Simulation summary

Crystal & Space group & Case & Functional & Remark & Result \\
\hline
4H-SiC(0001) with each surface Si atom singly terminated by hydrogen & - & band of the rock of CH3 bonded to N (mixed with the antisymmetric deformation of CH3 bonded to N; the highest in wavenumber of 3 such; 3 modes per cell) at the reacting site after the step Si-H* + Hf(NMe2)4 → Si-Hf(NMe2)3* + HNMe2, 1.0 nm² supercell & DFT-PBEsol & not checked against measurements; the product may have lower forms & out-of-plane IR intensity per cell 7.0 km/mol \\
a regular Si-Si bond with added N near the interface of Si4O5N2 on Si(001) & - & 0.1 Å into the amorphous Si4O5N2 from interface 2 & DFT (r2SCAN) & one site in one model; a lower state of another sort isn't counted; the defect moves or rebonds away from this site; not checked against measurements & nitrogen binding energy referenced to the free atom for a Fermi level at the silicon conduction band edge (positive when bound) 6.10 eV \\
dimolybdenum nitride & I4_1/amd & Cr_i & RPBE on r2SCAN geometries & not checked against measurements; the host's order may not be its lowest; the perfect host can distort, which makes this less sure & E_sol(Cr) vs. bulk Cr 4.35 eV \\
otherwise clean Si(111)-2×2 with adatoms & - & reaction F* + H* → HF(g) (recombinative desorption) at an adatom and the nearest rest atom (Si-F and Ge-H), 1.54 nm² cell & transition-state theory on r2SCAN+rVV10 & this method missed its lab check on barriers & common logarithm of the reaction rate constant over the barrier (s⁻¹) at T = 400 °C -5.0; common logarithm of the reaction rate constant over the barrier (s⁻¹) at T = 600 °C -0.8; common logarithm of the reaction rate constant over the barrier (s⁻¹) at T = 800 °C 1.9; common logarithm of the reaction rate constant over the barrier (s⁻¹) at T = 1000 °C 3.7 \\
α-cristobalite SiO2(101) slab with single (Q3) silanols at a coverage of 4.9 nm⁻² & - & Sb atom (in C2H6OSSb; bonded to O and S, and to O of the surface) of the adsorbed product of the step O-Sb(OEt)2* + H2S → O-Sb(OEt)(SH)* + EtOH (earlier: Sb(OEt)3 binds at O-H and loses OEt as EtOH), at a coverage of 0.61/nm² & r2SCAN ΔSCF on r2SCAN+rVV10 geometries & not checked against measurements; the product may have lower forms & initial-state part of the Sb 3d5/2 shift (relative to Sb bonded to 3 O in gaseous Sb(OEt)3) 1.04 eV \\
gas-phase dissociation Si(allyl)(OMe)3⁺ → Si(OMe)3⁺ + allyl & - & - & ωB97M-V//ωB97X-D3(BJ) & not checked against measurements & E_diss at 0 K 1.22 eV \\
dimolybdenum carbide & Pbcn & Sc diffusion by exchange with a vacancy, Mo-site substitution plus Mo vacancy, a < c < b cell convention & PBEsol on r2SCAN geometries & not checked against measurements & E_b(solute–vacancy), with E_b > 0 for attraction 0.17 eV \\
rutile SnO2 & P42/mnm & Rh on Sn's site, net spin 2 μB at charge +1 and 1 μB at charge 0 & DFT (r2SCAN) & such barriers missed their lab check, and real ones can be far lower & classical electron-capture energy barrier from the crossing of the configuration-coordinate curves, initial charge +1 0.21 eV; Marcus barrier for electron capture in charge state +1 0.23 eV; hole capture barrier E_b (classical, CCD, initial charge state q = 0) 0.00 eV; nonradiative hole capture barrier in the Marcus approximation, charge state 0 before capture 0.00 eV \\
amorphous In-Ga oxide (In:Ga = 1:2) & - & O atom (bonded to 3 Ga at 1.84 to 1.98 Å), defect-free, quenched sample 7 & DFT (r2SCAN) & such values missed their lab check; a learned potential made the glass & ¹⁷O C_Q 5.25 MHz; quadrupolar asymmetry 0.64 \\
W(NtBu)2(NMe2)2 adsorbed on bare β-Si3N4(0001) & - & non-dissociative adsorption, θ = 0.67 nm⁻² & r2SCAN+rVV10 & partly dissociated, with a bond stretched by over 18%; the surface is metastable, as it has a lower form & E_def,surf 2.89 eV; adsorbate distortion energy 7.08 eV; interaction energy between the deformed adsorbate and the deformed surface -15.71 eV; non-local dispersion part of the adsorption energy -1.32 eV \\
SiH2CH3 adsorbed on (112)-oriented, Si-terminated tetragonal MoSi2 after prior adsorption of 12.1 O atoms/nm² & - & 1.24 nm² surface supercell & optB88-vdW//rev-vdW-DF2 & the same calculation in rev-vdW-DF2 missed its lab check on clean surfaces; the surface itself rearranges; the layer has a lower arrangement that the search missed; may include a further rebuilding of the surface & ΔE_f (vs. CH4(g), SiH4(g), H2(g)) -0.13 eV; adsorption energy penalty vs. the clean surface (positive = weaker binding) 0.53 eV \\
clean Rh(111) & - & C atom (bonded to 3 H and C; one of 3 alike) of intact adsorbed tBuNH2, at a coverage of 1.01/nm² & PBEsol ΔSCF on r2SCAN+rVV10 geometries & not checked against measurements & core-level C 1s binding-energy shift (relative to C bonded to 3 H and C in gaseous tBuNH2, after adding the adsorbate-free surface's work function) -0.67 eV \\
monoclinic HfO2 & P21/c & F on O's site next to Nb on Hf's site, charge 0, spin 1, on the O site with 3 Hf at a mean 2.08 Å, about C1 symmetry, nucleus: F with 2 Hf at 2.12 to 2.23 Å and 1 Nb at 2.22 Å, part of the defect, 2.22 Å from the atom with the most spin & r2SCAN on HSE06 geometries & in a test radical the isotropic part was over 25% off the all-electron value & Fermi contact hyperfine constant for ¹⁹F 16.1 MHz; axial component b of the fluorine-19 hyperfine interaction (A∥ = a_iso + 2b) 10.6 MHz \\
amorphous In-Ga-O with In:Ga = 2:1 & - & O atom (bonded to 3 In and 1 Ga; 3.38 Å from the defect) at an O vacancy (charge +2; the missing O was bonded to 4 In; nearest metals In at 2.1 Å, In at 2.2 Å, In at 2.4 Å, In at 2.7 Å and In at 3.2 Å) & DFT (r2SCAN) & not checked against measurements; a learned potential made the glass; without the cell's charged background, about 0.2 eV higher per unit of positive charge; with the core hole its sign may differ & O 1s BE shift (initial state only) vs. mean O BE of the defect-free film 0.54 eV; initial-state chemical shift of the O 1s XPS binding energy from the same atom's defect-free value -0.07 eV \\
silicon & - & S_Si-Bi_Si associate, charge 0, spin 1/2, about Cs symmetry, nucleus: Si with 4 Si at 2.36 to 2.37 Å, 5.85 Å from the atom with the most spin, mean of 2 alike & PBEsol on HSE06 geometries & probably depends on the cell's size; the isotropic part lacks core polarization & isotropic hyperfine constant a(²⁹Si) -20.8 MHz; anisotropic ²⁹Si hyperfine constant b (A∥ = a + 2b) -0.40 MHz \\
amorphous In-Ga-Zn oxide (In:Ga:Zn = 3:2:1) & - & O atom (neighbours Ga at 1.83 Å (which has 4 O), Zn at 2.00 Å (5 O), In at 2.38 Å (6 O), In at 2.38 Å (5 O); 2.33 Å from the defect) at an O vacancy (charge +2; the missing O was bonded to 1 In, 1 Ga and 2 Zn; nearest metals Ga at 2.3 Å, Zn at 2.3 Å, Zn at 2.5 Å, In at 2.6 Å and Zn at 3.1 Å) & LAK on r2SCAN geometries & such values missed their lab check; a learned potential made the glass; the sign means little, as η is near 1 & ¹⁷O C_Q 3.20 MHz; quadrupolar asymmetry 0.91 \\
gallium(III) nitride & - & Li_i-Ca_Ga associate, charge state +1, total spin 1/2, point group approx. Cs & r2SCAN on HSE06 geometries & - & total spin-up minus spin-down population of the Ca atoms 0.04 electrons; total spin-up minus spin-down population of the Ga atoms -0.02 electrons; total spin-up minus spin-down population of the Li atoms 0.00 electrons; total spin-up minus spin-down population of the N atoms 0.98 electrons \\
Si-C scission in Si(OH)3-C6H5 by H3O⁺-mediated hydrolysis in water, modelling a low-k film before or after plasma exposure & - & 3 extra explicit H2O, [etchant] = 1 M, direct route, no adduct & LC-ωPBE-D3(BJ)/SMD//B3LYP-D4 & this method missed its lab check; probably too high, as the hydronium must stay beside the bond & Gibbs free energy barrier at 25 °C (largest rise from the reactants or any preceding minimum) 134.1 kJ mol⁻¹; decadic logarithm of the Eyring–Polanyi rate per bond in s⁻¹ at 25 °C with etchant at 1 mol dm⁻³ -10.7 \\
amorphous In-Ga-Zn oxide (In:Ga:Zn = 1:1:2) & - & O atom (bonded to 1 Ga and 2 Zn; to 1 In, 1 Ga and 2 Zn without the defect; 2.68 Å from the defect) at an O vacancy holding one H (charge +1; as H on metal; the missing O was bonded to 1 In and 2 Zn; nearest metals Zn at 1.9 Å, Zn at 1.9 Å, In at 2.8 Å, Ga at 3.2 Å and Ga at 3.4 Å) & DFT (r2SCAN) & not checked against measurements; a learned potential made the glass; without the cell's charged background, about 0.2 eV higher per unit of positive charge; with the core hole its sign may differ & O 1s BE shift (initial state only) vs. mean O BE of the defect-free film 0.16 eV; initial-state chemical shift of the O 1s XPS binding energy from the same atom's defect-free value -0.09 eV \\
cobalt & Fm-3m & adsorbed O* on the (111) facet, unreconstructed stepped (332) surface with 11.3 Å wide terraces separated by close-packed, {111}-microfaceted B steps, one O every 7.3 Å along the step direction & r2SCAN+rVV10 on rescaled PBEsol geometries & this method missed its lab check; a single point with large forces left, so relaxing it would change the energy & terrace-to-step segregation energy (lowest-energy site on each, positive for enrichment at steps) 0.37 eV; step energy change Δβ per unit length (O moved from terrace to step) -50 meV/Å; base-10 logarithm of the occupation of the most favourable step site relative to the most favourable terrace site (dilute Boltzmann approximation, 25 °C) 6.3; base-10 logarithm of the occupation of the most favourable step site relative to the most favourable terrace site (dilute Boltzmann approximation, 200 °C) 4.0; base-10 logarithm of the occupation of the most favourable step site relative to the most favourable terrace site (dilute Boltzmann approximation, 400 °C) 2.8 \\
α-Ga2O3 (R-3c) with F on 4.17% of the O sites (2.6×10²¹ cm⁻³) & - & periodic array of neutral dopants, at the undoped r2SCAN lattice, no spin-orbit coupling & LAK on r2SCAN geometries & not checked against measurements & free electrons per dopant 1 \\
iridium & Fm-3m & Cl-O pair (both atoms off-center substitutionals on Ir sites), 108-atom supercell, d(Cl–O) = 2.69 Å, site separation 2.72 Å, no common host neighbours, Cl coordinated by 4 Ir, O by 3 Ir & DFT (r2SCAN) & - & nearest O–Ir separation 1.99 Å; offset Δr(O) from the lattice site 1.19 Å \\
gas-phase ion-pair formation e⁻ + ScCl2(NEt2) → ScCl2⁻ + NEt2⁺ (rearranged) + e⁻ & - & - & PBE0-D3(BJ)//ωB97X-D3(BJ) & not checked against measurements & thermochemical threshold at 0 K 7.55 eV \\
CuAu-I ordered InGaAs2 & P-4m2 & C on As's site next to Te on As's site, an ordered alloy, in its lowest form at each charge & DD-r2SCAN & not checked against measurements & lowest eigenvalue of the elastic dipole tensor in charge state 0 (positive for lattice expansion) -7.1 eV; median of the three elastic dipole tensor eigenvalues for the defect with charge 0 (positive when the crystal tends to expand) -6.5 eV; largest principal value of the elastic dipole tensor in charge state 0 (positive for lattice expansion) -5.6 eV \\